Simulation summary

crystal & space group & system & functional & substitutional energy [eV] \\
\hline
Y$_{3}$Se$_{2}$ & P-3m1, No. 164 & sulfur dopant on a selenium site, 1-in-14 replacement & HSE06 & -0.41 \\
Ca$_{6}$TaO$_{8}$ & I4/mmm, No. 139 & phosphorus dopant on an oxygen site (6-fold site), 1-in-16 replacement & HSE06 & 4.48 \\